Computed values

Calculations on the reaction O-SiH(NMe2)2* + O3 → O-Si(NMe2)2(OOOH)* (oxidant's insertion; following O-H* + SiH(NMe2)3 → O-SiH(NMe2)2* + HNMe2; the grafted Si is bonded to one O of the surface) on silanol-terminated SiO2(101) in the α-cristobalite structure, αOH = 4.9 OH/nm² (single silanols only) (1.63 nm² cell) with HSE06-D3(BJ)//r²SCAN+rVV10 (remark: not checked against measurements) yield a ΔE_ads before reaction (negative if bound) of -0.26 eV, a reaction energy from separated reactants to product of -3.73 eV and an energy change from the separated reactants to the product, at the best site located of -3.83 eV.
With DFT (r2SCAN), we obtain for an O atom (bonded to 1 In, 1 Ga and 1 Zn at 1.85 to 2.11 Å) in low-density a-InGaZnO4 (ρ = 4.75 g/cm³) (defect-free, quenched sample 2) (remark: such values missed their lab check; a learned potential made the glass) a ¹⁷O quadrupole coupling C_Q (eQV_zz/h) of 5.20 MHz and a quadrupolar asymmetry of 0.22.
With harmonic transition-state theory on rev-vdW-DF2, we obtain for the reaction acac* + HI* → Hacac* + I* on Ru(0001) (Hacac: acetylacetone (enol), acac: acetylacetonate) (remark: this method missed its lab check on barriers) a lg(k_rev/s⁻¹) at 300 °C, site-normalised, unit coverages of -1.4.
Calculations on an In atom (bonded to 5 O; 3.97 Å from the defect) at interstitial H (charge -1; as a hydroxyl; nearest metals In at 2.4 Å, In at 2.5 Å, In at 2.6 Å, In at 2.7 Å and In at 2.9 Å) in amorphous In-Ga-Zn oxide (In:Ga:Zn = 10:1:1) with DFT (r2SCAN) (remark: such values missed their lab check, which had only other elements; a learned potential made the glass; the structure isn't a minimum in HSE06; it may ionize in a larger cell; metals trap two of the electrons, and in HSE06 such forms are almost never as stable as charge +1; includes a lasting rearrangement of the glass) yield a ¹¹⁵In quadrupole coupling C_Q (eQV_zz/h) of -153 MHz and a quadrupolar asymmetry of 0.75.
Calculations on the v_B–v_N pair in c-boron nitride (charge -2, atom: N with 3 B at 1.46 to 1.47 Å, 1.7 Å from the defect) with HSE06 ΔSCF on r²SCAN geometries (remark: such values missed their lab check) yield a N 1s core-level shift relative to the perfect crystal of -3.76 eV.
With r²SCAN+rVV10, we obtain for monoclinic (P21/c) HfO2 with Gd on 6.25% of the cation sites, Ce on 3.12% of the cation sites and compensating vacancies on 1.56% of the O sites (stress-free, one quasi-random Hf29Gd2CeO63 cell) an average AIM (Bader) charge of Gd of 2.20 e, an average AIM (Bader) charge of Hf of 2.72 e, an average AIM (Bader) charge of Ce of 2.38 e and an average AIM (Bader) charge of O of -1.36 e.
Calculations on a Zn atom (neighbours O at 1.89, 1.92, 2.13 and 2.14 Å; H at 1.93 Å; nearest metal Ga at 2.88 Å; 1.93 Å from the defect) at interstitial H (charge 0; as H on metal; nearest metals Zn at 1.8 Å, Zn at 1.9 Å, Zn at 2.8 Å, Zn at 3.1 Å and Ga at 3.3 Å) in amorphous GaZnO_x (Ga/Zn = 2/1) with HSE06 on r²SCAN geometries (remark: a learned potential made the glass; this form is never the stable one in HSE06) yield a l = 0 component of the spin population in the atom's PAW augmentation sphere of -0.009 electrons, a p contribution to the atom's net spin in its projector augmented-wave (PAW) sphere of 0.000 electrons and a d component of the site-projected spin magnetisation (PAW sphere) of 0.029 electrons.
Calculations on the reaction MoOCl4* → MoCl4* + O* on Mo(110) precovered with 5.3 Cl per nm² (1.12 nm² cell) with rev-vdW-DF2 (remark: this method missed its lab check on clean surfaces' barriers; the saddle has no imaginary mode on a rigid slab; the layer rearranges into a higher form than its reference, and a lower one may exist; the barrier may be too low, as DFT didn't follow the whole path) yield a transition-state energy relative to the gas-phase reactant of -4.11 eV and a change in apparent activation energy relative to the clean surface, both measured from the gas phase of 1.81 eV.
Calculations on HCHO on am-HfO2 with a surface OH concentration of 6.7×10¹⁴ cm⁻² (coverage 0.84 per nm², intact) with r²SCAN+rVV10 (remark: one small patch, and a learned potential made the glass; at best metastable, as a reacted form is lower in r2SCAN+rVV10; a bond of the surface opens) yield a shortest adsorbate–surface O–Hf distance of 2.09 Å, a shortest adsorbate–surface C–O distance of 1.47 Å, a shortest O-H···O hydrogen bond length, from surface H to acceptor O of 1.84 Å, a largest C-O bond length change upon adsorption of 0.159 Å and a largest C-H bond length change upon adsorption of -0.010 Å.
With r²SCAN+rVV10, we obtain for Lu-doped polar orthorhombic Hf0.5Zr0.5O2 (Pca2₁) with Lu on 12.5% of cation sites and charge-compensating vacancies on 3.12% of O sites (stress-free, one quasi-random Hf14Zr14Lu4O62 cell, single domain, axis 1 the long one and 3 along the polarization as counted from fluorite) (remark: not checked against measurements) a stiffness tensor element c44 of 74 GPa, a stiffness tensor element c55 of 65 GPa and a stiffness tensor element c66 of 100 GPa.
Calculations on interstitial N at the metastable form of the Σ5 (310)[001] symmetric tilt grain boundary in θ-CuAl2 (one solute atom per 0.91 nm²) with DFT (r2SCAN) (remark: not checked against measurements; a lower structure may exist) yield a Rice-Wang ΔW_sep per solute, no solute migration to a better surface site after cleavage (< 0 embrittling) of 0.98 eV, a change in the Griffith work of interfacial separation due to the solute (solute left at the site where cleavage finds it) of 0.17 J m⁻² and a free surface segregation energy of an interstitial solute relative to bulk CuAl2, solute left in place on cleaving (< 0 when bound) of 0.46 eV.
Calculations on InGaZnO4 (R3m) with Ce on 25% of the Ga sites (3.1×10²¹ cm⁻³) (crystal with Ga and Zn in separate layers, periodic array of neutral dopants, at the undoped r2SCAN lattice, no spin-orbit coupling) with TASK on r²SCAN geometries (remark: not checked against measurements; dopant states pin the Fermi level, so the carrier count is an estimate) yield a doping-induced shift of the lowest sublevel of the split conduction band edge (majority spin) of -0.211 eV, a spectral weight (lowest level of the split CB edge, majority spin) of 58 %, a doping-induced shift of the second-lowest majority-spin CBM sublevel of 1.019 eV and a spectral weight of the second-lowest level into which the conduction band edge splits (majority spin) of 27 %.
With DD-PBE0 on r²SCAN geometries, we obtain for an extra In atom in hydrogenated amorphous silicon carbonitride (SiCN:H) with 39% H (charge +1, Fermi level at mid-gap, mean over cells' lowest sites) (remark: not checked against measurements; the glass is a bond-switching model; the glass settled further in some cells) a solution energy with a gas-phase In atom as reference of -0.91 eV.
Calculations on interstitial C in zinc-blende SiGe (space group F-43m) (an ordered alloy, charge 0, C2v symmetry) with RPBE at r²SCAN's lattice yield a mean C–Si distance over 2 neighbors of the defect C atom in a 64-site cell with one k-point of 1.792 Å.
Calculations on an O atom (bonded to 2 In and 1 Zn at 1.93 to 2.16 Å) in amorphous oxide with a metal composition of In:Ga:Zn = 1:1:4 (defect-free, quenched sample 1) with r²SCAN with semicore states (remark: such values missed their lab check; a learned potential made the glass) yield a ¹⁷O quadrupole coupling C_Q (eQV_zz/h) of 2.96 MHz.
With ωB97M-V//ωB97X-D3(BJ), we obtain for the gas-phase release of a singly charged sulfur cation from GeS2⁺ to form GeS (remark: not checked against measurements) a dissociation energy D_0 of 3.00 eV.
Calculations on a Si atom (bonded to 2 N and 2 C) of intact adsorbed SiMe2(NMe2)2 on clean RuAl(110) (coverage 1.00 per nm²) with r²SCAN ΔSCF on r²SCAN+rVV10 geometries (remark: not checked against measurements) yield an initial-state part of the Si 2p3/2 shift (relative to Si bonded to 2 N and 2 C in gaseous SiMe2(NMe2)2, after adding the adsorbate-free surface's work function) of 2.53 eV.
Calculations on the metathesis reaction AlH(CH3)2 + SiCl4 → AlH(CH3)Cl + SiCl3CH3 in the gas phase with ωB97X-D3(BJ) yield an Al-Cl bond length in the first product (bond formed by the reaction) of 2.10 Å, a Mayer bond order between the newly bonded Al and Cl atoms in the first product of 1.16, a q_Al (Hirshfeld, product 1) of 0.55 e, a distance between the newly bonded Si and C atoms in the second product of 1.84 Å, a Mayer bond order between the newly bonded Si and C atoms in the second product of 1.18 and a Si Hirshfeld charge (product 2) of 0.36 e.
With DFT (PBEsol), we obtain for the [1-10] step on the (110) surface of copper (space group No. 225) (unreconstructed, one layer high, from the vicinal (5 5 -1) surface with terraces 8.9 Å wide, for the Cu atom with 9 neighbours within 3.03 Å) an atomic shift from the bulk-truncated position perpendicular to the vicinal plane (positive toward the vacuum) of -0.01 Å, a mean bond strain with respect to the bulk crystal of -0.7 % and a centroid of the occupied d-projected DOS with respect to EF of -2.57 eV.
With rev-vdW-DF2//r²SCAN+rVV10, we obtain for the reaction H* + H* → H2(g) (recombinative desorption) at neighbouring atoms of two dimers in one row (Si-H and C-H) on otherwise adsorbate-free Si(001)-(2×1) (2.36 nm² cell) (remark: r2SCAN+rVV10 missed its lab check on barriers; a state with two lone dangling bonds may have a lower, spin-polarized form) an energy barrier of 2.47 eV and an Eb,rev referenced to the adsorbed products of 0.91 eV.
With DFT (r2SCAN), we obtain for Al on Ir's site paired with one Ir vacancy in IrAl (space group Pm-3m) (remark: not checked against measurements) a migration volume of 5.1 Å^3, a harmonic transition state theory (hTST) attempt frequency of 2.1 THz and a modulus of the transition state's imaginary vibrational frequency of 2.5 THz.
With r²SCAN-D4//ωB97X-D3(BJ), we obtain for the polar dissociation of an isolated AsHBr2 molecule to AsHBr⁺ and Br⁻ by electron impact (remark: not checked against measurements) a minimum energy thermochemically required for the reaction at 0 K of 8.16 eV.
Calculations on the reaction SiCl2(g) + H* → SiHCl2* (insertion in a surface bond) at a surface Si atom on Si(111):H (1.15 nm² cell) with RPBE//r²SCAN+rVV10 (remark: not checked against measurements) yield a ΔE_ads before reaction (negative if bound) of 0.10 eV and a reaction energy from separated reactants to product of -1.08 eV.
With ωB97M-V/SMD//B3LYP-D4, we obtain for the first transition state in the aqueous cleavage of the Si-Si bond of Si(OH)3-SiH2OH (a cluster model of silicon) by water (3 further explicit waters, in pure water, associative path; at this point: Si-O forms and 2 H transfers) a Si(central)–Si(leaving) Wiberg index of 0.83, a q_IAO(central Si) of 1.52 e, an IAO partial charge of the leaving silicon atom of 0.68 e and a Wiberg bond index of the forming Si–O bond of 0.47.
With hybrid DFT (HSE06), we obtain for Y,Ge-codoped polar orthorhombic (Pca2_1) ZrO2 with Y on 12.5% and Ge on 6.25% of the cation sites and compensating vacancies on 3.12% of the O sites (stress-free, one quasi-random Zr26Y4Ge2O62 cell, single domain, axis 1 the long one and 3 along the polarization as counted from fluorite) (remark: not checked against measurements; the polar phase is strongly distorted; functionals disagree widely) a piezoelectric stress coefficient e33 of -0.52 C m⁻².
Calculations on Zn–O bond scission in Zn(OH)(H2O)2–OGa(OH)2(H2O) by the HF2⁻ ion in water (cluster model of In-, Ga-, Zn- or Sn-based oxides like IGZO or ITO) (3 further explicit waters, etchant at 1 mol/L, a path on which the metal first binds the new group) with ωB97M-V/SMD//B3LYP-D4 (remark: this method missed its lab check; includes the metal's uptake of water; the metal may hold too few waters; forms with a further bridge, which can be much lower, were left out) yield a G(product complex) − G(separated reactants) at 25 °C of -13.4 kJ/mol.
With RPBE on rescaled r²SCAN geometries, we obtain for a free-standing [110] nanowire (d = 0.86 nm) of nickel monoaluminide (space group No. 221) (20 atoms per repeat, as Al10Ni10, 300 K, current along the wire) (remark: not checked against measurements) a ballistic Landauer conductance of 6.01 G₀, an area-normalized ballistic conductance of 0.775 ×10¹⁵ S/m², a (G_bal/A)/(G_bal/A)_bulk of 0.778 and an electrical conductivity normalized to the bulk value for the same constant relaxation time of 0.478.
With PW6B95-D3(BJ)//ωB97X-D3(BJ), we obtain for the gas-phase protolysis CoCp2 + HI → CoCpI + CpH (remark: the same calculation in ωB97M-V missed its lab check on activation energies) a transition-state enthalpy at 298 K (relative to the separated reactants, doublet path, step 1 of 2) of 51.4 kJ/mol.
With DFT (LDA), we obtain for polar orthorhombic (Pca21) HfO2 with Mn on 6.25% of the cation sites and compensating vacancies on 3.12% of the O sites (stress-free, one quasi-random Hf30Mn2O62 cell, lowest unconstrained path found for polarization reversal in 32 formula units) (remark: not checked against measurements) a ferroelectric switching barrier of 32.8 meV per formula unit.
With BEEF-vdW on rescaled rev-vdW-DF2 geometries, we obtain for Cl in place of one Si atom in the top plane of the Si-terminated MnP-type RhSi(011) surface (axes b < a < c, Cl relaxes off the site) (remark: the same calculation in rev-vdW-DF2 missed its lab check on pure metals; metastable, as the impurity lies lower away from the site) an incorporation energy of Cl in place of Si (Cl supplied by gaseous HCl minus ½ H2, displaced atom going to crystalline Si) of 0.90 eV and a segregation energy E_seg with respect to the same type of site at a depth of 4.2 Å (negative if this site is favoured) of -2.67 eV.
Calculations on a free-standing (011) film of 8 cation layers cut from monoclinic (P21/c) ZrO2 (at +1.5% biaxial strain, bare) with HSE06 on r²SCAN+rVV10 geometries (remark: this method missed its lab check; the k-mesh can miss a band edge) yield an ionization energy (IE) from the bulk VBM to the mean vacuum level of the two faces of 6.81 eV.
With PBEsol + transition-state theory with r²SCAN vibrations, we obtain for palladium monosilicide (space group No. 62) (0.2 at.% excess Si) (remark: the same calculation in r2SCAN missed its lab check on diffusion in compounds; a lower path may exist) an activation energy for net-transport (not tracer) diffusion of Pd along the b axis at 300 °C of 1.51 eV, a log10 of the mass-transport (non-tracer) diffusion coefficient of Pd along the b axis in cm²/s at 100 °C of -25.2, a log10 of the mass-transport (non-tracer) diffusion coefficient of Pd along the b axis in cm²/s at 300 °C of -18.6 and a log10 of the mass-transport (non-tracer) diffusion coefficient of Pd along the b axis in cm²/s at 400 °C of -16.5.